Calculated properties

HSE06-D3(BJ)//r2SCAN+rVV10 run on a-SiO2 (4.1 OH/nm²), etch step (*O)SiF3 + HCl(g) + NH3(g) → *OH + NH3(g) + SiClF3(g) (HCl breaking the last Si-O back bond, with NH3 as the proton's relay; once the site has reacted with 2 HF), surface Si with pre-reaction bonds to F of 1.56, 1.57 and 1.57 Å and to O of 1.60 Å, of which the 1.60 Å one breaks, lateral cell area 1.45 nm² (remark: not checked against measurements; a proton is already shared or passed in the adsorbed state; one patch of a glass that a learned potential made; one site of one small amorphous model; the surface is metastable, as it has a lower form) finished: co-adsorption energy of both molecules before reaction (negative if bound) = -1.74 eV